Al6P5As (P3m1) / GFN1-xTB (tight binding) / volume 21 Å³ per atom